{"formula": "bare Ge(100) slab with p(2×2) dimer buckling", "case": "F atom (in F4W; bonded to W; F-W 1.84 Å; one of 2 alike) of the adsorbed product of the step WF5* → WF4* + F* (earlier: WF6 dissociates at its bond to F), surface coverage 0.78 nm⁻²", "xc": "r2SCAN ΔSCF on r2SCAN+rVV10 geometries", "remark": "not checked against measurements; the product may have lower forms", "initial-state contribution to the fluorine 1s chemical shift from fluorine bonded to tungsten in WF6 vapour [eV]": -1.46}
{"formula": "amorphous Ga-Zn mixed oxide with a molar Ga-to-Zn ratio of 5:1", "case": "O atom (bonded to 2 Ga and 1 Zn; 3.21 Å from the defect) at interstitial H (charge -1; as H on metal; nearest metals Ga at 1.7 Å, Ga at 1.8 Å, Ga at 2.8 Å, Ga at 3.0 Å and Ga at 3.6 Å)", "xc": "DFT-r2SCAN", "remark": "not checked against measurements; a learned potential made the glass; usually not the lowest form at this charge; includes a lasting rearrangement of the glass; without the cell's charged background, about 0.2 eV higher per unit of positive charge; with the core hole its sign may differ", "O 1s BE shift (initial state only) vs. mean O BE of the defect-free film [eV]": 0.31, "O 1s BE shift (initial state only, same atom, defective minus pristine) [eV]": 0.01}
{"formula": "oxidative addition IrH(PF3)3(g) + CH3OH(g) → IrH2(CH3O)(PF3)3(g)", "xc": "ωB97M-V//ωB97X-D3(BJ)", "remark": "this method missed its lab check on activation energies; the saddle lies below the product; strong spin-orbit coupling is left out", "enthalpy barrier at 298 K with respect to the free reactants on the singlet potential energy surface [kJ mol⁻¹]": 88.4}
{"formula": "W (tungsten)", "sg": "Pm-3n, no. 223", "case": "substitutional Pd (Pd_W), most stable of the symmetry-inequivalent sites", "xc": "PBEsol on r2SCAN geometries", "remark": "not checked against measurements", "heat of solution of Pd from bulk palladium [eV]": 0.40}
{"formula": "3-atom Ni cluster on hydroxylated monoclinic HfO2(-111), with 2.3 terminal OH and 2.3 bridging OH per nm²", "case": "before reaction with the surface", "xc": "r2SCAN+rVV10", "remark": "this method missed its lab check; rests on an intact structure that is metastable against reacting with the surface", "heaped or upright form energy, taken relative to the flat-lying form [eV]": 0.35}
{"formula": "ZrSi2", "sg": "Cmcm", "case": "free-standing 0.84 nm thick (110) film, 14 atomic layers, both faces Si-terminated and cut 0.37 Å above the next Si layer, 300 K, current along [001]", "xc": "DFT-r2SCAN", "remark": "not checked against measurements", "ballistic electrical conductance per unit width with a rigid -0.2 eV shift of the Fermi level [G₀/nm]": 5.24, "ballistic electrical conductance per unit width with a rigid -0.1 eV shift of the Fermi level [G₀/nm]": 4.23, "ballistic electrical conductance per unit width with a rigid +0.1 eV shift of the Fermi level [G₀/nm]": 4.55, "ballistic electrical conductance per unit width with a rigid +0.2 eV shift of the Fermi level [G₀/nm]": 4.20}
{"formula": "hydroxyl-terminated MgO(111) slab (13.1 bridging OH/nm²) that has adsorbed 2.2 HCl/nm²", "case": "A = 0.92 nm² per surface cell", "xc": "r2SCAN+rVV10", "ΔE_vac vs. the unmodified surface (referenced to the potential deep in the slab) [eV]": 2.63}
{"formula": "freestanding HfO2 membrane with (001) faces and 6 cation layers, derived from the polar oIII polymorph (Pca2_1)", "case": "polar axis [001], 1×2 slab with 2 OH⁻ added to the positively poled face and 2 H⁺ to the negatively poled face, 1 Hf replaced by Be and 1 O removed per 52 Å² cell, Be in the outermost cation layer of the negatively poled face", "xc": "r2SCAN+rVV10", "remark": "this method missed its lab check; includes a lasting rearrangement of the host; includes a rearrangement of a face with the dopants in the middle", "Be segregation energy relative to the film centre, negative when favourable [eV per Be]": -1.411}
{"formula": "extra Zn atom in amorphous phosphosilicate with eight Si per P", "case": "in charge state 0, mean value across supercells", "xc": "PBEsol on r2SCAN geometries", "remark": "not checked against measurements; the glass is a bond-switching model", "barrier to diffuse 10 Å from its lowest-energy site [eV]": 1.57}
{"formula": "gaseous AlMeBr2", "case": "name: dibromo(methyl)aluminium", "xc": "binary-encounter-Bethe (BEB) theory on G0W0 levels//ωB97X-D3(BJ)", "remark": "not checked against measurements", "σ_ion (total, electron impact, 100 eV) [Å²]": 13.5, "σ_ion (total, electron impact, 200 eV) [Å²]": 10.1, "σ_ion (total, electron impact, 500 eV) [Å²]": 5.61, "σ_ion (total, electron impact, 1000 eV) [Å²]": 3.33}
{"formula": "aqueous cleavage of the Si-N bond of Si(OSi(OH)3)(OH)2-NHSiH3 (a cluster model of nitride with silica on it) by H2PO4⁻", "case": "extra explicit waters: 3, etchant: 1 M, mechanism: associative", "xc": "ωB97M-V/C-PCM//B3LYP-D4", "remark": "this method missed its lab check", "G_rel of the reactant complex (RC) at 25 °C, with the infinitely separated reactants set to zero [kJ mol⁻¹]": -19.9, "ΔG‡(TS1) vs. separated reactants (Si–O formation, 25 °C) [kJ mol⁻¹]": 36.3, "ΔG(INT) vs. separated reactants (adduct, 25 °C) [kJ mol⁻¹]": -17.4, "Gibbs energy of the Si–N cleavage transition state (TS2) at 25 °C measured from the reactants at infinite separation [kJ mol⁻¹]": -8.5, "ΔG(separated reactants → product complex) at 25 °C [kJ mol⁻¹]": -52.0}
{"formula": "Ge(001)-(2×1):H", "case": "reaction SiH2Cl2(g) + H* → SiHCl2* + H2(g) (exchange with a surface group; the two bonds swap partners) at a surface Sn atom next to Ge, lateral cell area of 2.56 nm²", "xc": "RPBE//r2SCAN+rVV10", "remark": "not checked against measurements; a lower path may exist", "activation barrier relative to the adsorbed state [eV]": 2.07, "energy of the transition state above the separated reactants [eV]": 2.32, "reverse barrier from the adsorbed products [eV]": 2.33, "overall energy barrier including desorption (largest rise from any state to a later one) [eV]": 2.32}
{"formula": "P_Si associated with H near the HfO2/SiO2/Si0.75Ge0.25(001) interface, Si0.75Ge0.25 strained to Si", "case": "7.3 Å beneath interface 1 in Si0.75Ge0.25, upper (001) Si0.75Ge0.25–SiO2 interface", "xc": "DFT-r2SCAN", "remark": "one site in one model; not checked against measurements", "E_bind of H (isolated-atom reference, positive = stable against loss of the atom), same charge +1 with and without the atom [eV]": 0.76}
{"formula": "Mg3CdTe4", "sg": "P-43m", "case": "interstitial H, an ordered alloy", "xc": "DFT-HSE06", "remark": "a lower state may be missing; spin-orbit coupling matters here, and is left out; the host's gap may be too narrow", "(+/-) charge transition level above the VBM [eV]": 1.44, "(+/-) charge transition level below the CBM [eV]": 1.31}
{"formula": "a-InGaZnO4 surface at a coverage of 6.9 OH/nm²", "case": "band of the bend of OH bonded to Ga and In (the lower in wavenumber of 2 such; one mode per cell) at the reacting site after the step O-H* + Si(OEt)4 → O-Si(OEt)3* + EtOH, A_cell = 1.2 nm²", "xc": "rev-vdW-DF2", "remark": "such values missed their lab check in r2SCAN+rVV10; one small patch, and a learned potential made the glass; the product may have lower forms; less sure, as it couples to atoms that were held", "harm. freq. [cm⁻¹]": 418}
{"formula": "HfB2 (hafnium diboride)", "sg": "P6/mmm, no. 191", "case": "Nb replacing Hf (Nb_Hf)", "xc": "DFT-r2SCAN", "remark": "not checked against measurements; may not be converged with the cell's size", "solution energy of Nb relative to bulk Nb and bulk Hf [eV]": 0.89}
{"formula": "InAlP2 (P-4m2) with Be on 12.5% of the In sites (1.4×10²¹ cm⁻³)", "case": "ordered alloy, periodic array of neutral dopants, at the undoped r2SCAN lattice, no spin-orbit coupling", "xc": "TASK on r2SCAN geometries", "remark": "not checked against measurements", "doped-to-undoped band velocity ratio at the Fermi surface, corrected for supercell band folding": 1.01, "unfolded spectral weight at the Fermi level [%]": 96, "contribution of beryllium orbitals to the band on the Fermi surface (FS) [%]": 1.3, "contribution of the replaced host atom to the band at the Fermi surface before doping [%]": 2.1}
{"formula": "bare rutile TiO2(110)", "case": "ordered monolayer of C6H6O (R-OH → RO* + H*, R = phenyl, H* on a surface anion), 2.61 molecules per nm², 1 per cell", "xc": "rev-vdW-DF2", "remark": "not checked against measurements; sensitive to the slab's thickness", "monolayer formation energy per molecule from the uncoated substrate and the vapor (negative values favorable) [eV]": -1.47, "energy change per unit area on reaction of the gas with the uncoated surface (negative if energy is released) [eV/nm²]": -3.8}
{"formula": "gaseous Ru(CO)3(PMe3)", "case": "name: tricarbonyl(trimethylphosphine)ruthenium", "xc": "G0W0@ωB97X-D3(BJ)//ωB97X-D3(BJ)", "remark": "not checked against measurements", "EB of occupied level 1 (numbered from the HOMO, degenerate levels grouped) [eV]": 7.4, "EB of occupied level 2 (numbered from the HOMO, degenerate levels grouped) [eV]": 8.2, "EB of occupied level 3 (numbered from the HOMO, degenerate levels grouped) [eV]": 9.1, "EB of occupied level 4 (numbered from the HOMO, degenerate levels grouped) [eV]": 10.3, "EB of occupied level 5 (numbered from the HOMO, degenerate levels grouped) [eV]": 12.6, "EB of occupied level 6 (numbered from the HOMO, degenerate levels grouped) [eV]": 14.0}
{"formula": "gaseous MoCl2(NCMe)2⁻", "case": "doublet, rearranged, anion of: bis(acetonitrile)dichloromolybdenum", "xc": "ωB97X-D3(BJ)", "Hirshfeld charge on Mo [e]": 0.55, "Hirshfeld charge on each Cl atom [e]": -0.35, "Hirshfeld spin population ρ_spin(Mo)": 0.81, "Hirshfeld Nα − Nβ for each Cl atom": 0.07}
{"formula": "Zr-substituted 2H-MoSe2 (P63/mmc, 4.17% of Mo replaced, N_Zr = 6.7×10²⁰ cm⁻³)", "case": "layered crystal in bulk form, neutral dopant superlattice, r2SCAN+rVV10 cell parameters of the undoped host, SOC excluded", "xc": "r2SCAN on r2SCAN+rVV10 geometries", "remark": "not checked against measurements", "ΔEV on doping (host-core aligned) [eV]": 0.109, "spectral weight retained by the valence band edge [%]": 87, "Zr character of the VBM [%]": 3.1, "CBM shift upon doping, with host-core alignment [eV]": 0.041, "remaining spectral weight at the bottom of the conduction band [%]": 95, "zirconium character of the conduction band edge [%]": 0.3}
{"formula": "unmodified ZrN (100) surface", "case": "ordered monolayer of the phosphonic acid C6H7O3P (R-PO(OH)2 → RPO3H* + ½ H2, R = phenyl), 3.18 molecules per square nanometre, with 1 in the computational cell", "xc": "BEEF-vdW on rev-vdW-DF2 geometries", "remark": "this kind of calculation missed its lab check; such changes were mostly too negative", "Φ_coated − Φ_uncoated [eV]": 0.10}
{"formula": "Si(100)-(2×1):F with one F on each dimer atom", "case": "etch step (*Si)2(*SiF)GeF + HF(g) → (*Si)2GeF2 + *SiHF (HF breaking the Ge-Si dimer bond; Ge in place of the reacting Si atom), A = 1.18 nm² per surface cell", "xc": "transition-state theory on HSE06-D3(BJ)//r2SCAN+rVV10", "remark": "r2SCAN+rVV10 missed its lab check on barriers", "log10 of the unimolecular rate constant in s⁻¹ at 25 °C, adsorbed state to transition state": -15.7, "log10 of the unimolecular rate constant in s⁻¹ at 250 °C, adsorbed state to transition state": -3.4, "log10 of the unimolecular rate constant in s⁻¹ at 600 °C, adsorbed state to transition state": 3.2}
{"formula": "MoHF4* + H* → MoF4* + H2* on Mo(110)", "xc": "optB88-vdW//rev-vdW-DF2", "remark": "the same calculation in rev-vdW-DF2 missed its lab check; only an estimate, as no saddle converged", "activation barrier from reactants adsorbed at infinite separation [eV]": 0.47}
{"formula": "H12Si108 model of a-Si:H with 10% H", "case": "reaction Si-Si + HBr → Si-Br + H-Si of one molecule with one Si-Si bond, at one 2.33 Å bond selected for its low-energy transition state, attacked Si coordinated to 4 Si, leaving Si to 4 Si at 89°, 111° and 134° to that bond", "xc": "r2SCAN on r2SCAN+rVV10 geometries", "remark": "barely checked against measurements; a learned potential made the glass; other bonds change too; probably about 0.2 eV too low, to judge by coupled cluster on molecules; the attacked bond doesn't fully break", "energy barrier relative to the most stable pre-reaction complex at the bond [eV]": 0.30}
{"formula": "gas-phase abstraction from B(CH3)3 by atomic bromine to form B(CH2)(CH3)2 and HBr", "xc": "transition-state theory with Eckart tunneling on PW6B95-D3(BJ)//ωB97X-D3(BJ)", "decadic logarithm of the reaction rate constant in cm³ per molecule per second at 100 °C in the high-pressure limit": -15.6, "decadic logarithm of the reaction rate constant in cm³ per molecule per second at 200 °C in the high-pressure limit": -14.7, "decadic logarithm of the reaction rate constant in cm³ per molecule per second at 300 °C in the high-pressure limit": -14.0, "decadic logarithm of the reaction rate constant in cm³ per molecule per second at 400 °C in the high-pressure limit": -13.6}
{"formula": "O vacancy with added NH near the interface of HfO2/SiO2 on Si(001)", "case": "located 0.1 Å into the amorphous SiO2 film from interface 1, the upper (001) silicon surface", "xc": "DFT-HSE06", "remark": "one site in one model; shallow levels aren't counted", "thermodynamically stable charge state across the entire band gap of Si [e]": 0.00}
{"formula": "gas-phase silylation Cu(iPr-amd) + Si2Cl6 → Cu(SiCl3) + SiCl3N(C(CH3)(NCH(CH3)2))(CH(CH3)2)", "case": "iPr-amd: N,N'-diisopropylacetamidinate", "xc": "r2SCAN-D4//ωB97X-D3(BJ)", "remark": "not checked against measurements", "ΔrH(298 K) [kJ mol⁻¹]": -94.2}
{"formula": "InAs (111)B (clean, 2x2 reconstruction)", "case": "reaction SiH4(g) → SiH3* + H* (dissociative adsorption) at two atoms of one trimer (bare As and bare As), lateral cell area of 1.92 nm²", "xc": "RPBE//r2SCAN+rVV10", "remark": "r2SCAN+rVV10 missed its lab check on barriers; other bonds change too", "Ea,rev [eV]": 0.42}
{"formula": "amorphous HfO2 on an amorphous Al2O3 substrate", "case": "Hf atom (bonded to 5 O at 1.97 to 2.11 Å; 6.0 Å from the defect's centre; 0.8 Å into the amorphous HfO2 from the interface) at interstitial H (charge +1; 1.9 Å into the amorphous Al2O3 from the interface) in a stack", "xc": "HSE06 ΔSCF", "remark": "atoms' shifts narrowly missed their lab check; one small model of the interface; the frozen core made Hf's shifts 21% too large in test molecules", "ΔEB(Hf 4f) relative to the same atom in the defect-free system [eV]": 0.14}
{"formula": "bixbyite indium oxide", "sg": "Ia-3, no. 206", "case": "Ir replacing In (Ir_In), charge +3, spin 3/2, on the In site with 6 O at a mean 2.18 Å, about S6 symmetry, nucleus: In with 6 O at 2.16 to 2.24 Å, 5.08 Å from the atom with the most spin, mean of 6 alike", "xc": "PBEsol on HSE06 geometries", "NQCC of ¹¹⁵In [MHz]": 153, "site spin magnetisation (Voronoi-cell integration) [electrons]": 0.000}
{"formula": "O vacancy with added S near the amorphous Al2O3/amorphous In3GaZn2O8 interface", "case": "0.4 Å into the a-Al2O3 from interface 1", "xc": "DFT-HSE06", "remark": "one site in one model; one charge is only metastable; the passivant doesn't stay bonded at the defect; its depth differs with its charge; this method missed its lab check", "thermodynamic transition level ε(+4/+3) relative to the valence band maximum of amorphous In3GaZn2O8 [eV]": 2.63}